DFT results

near-interface C_Si defect in SiO$_{2}$/4H-SiC(1$\bar{1}$00), interface 1, depth 5.8 Å into a-SiO$_{2}$, 4 oxygen neighbors; TASK (remark: one site in one model; one charge is only metastable; includes a wider rearrangement of the stack; not converged with the cell's size; its depth differs with its charge; the same calculation in HSE06 missed its lab check); transition level above valence band of 4H-SiC (+1/0) -0.92 eV; transition level above valence band of 4H-SiC (0/-1) 4.23 eV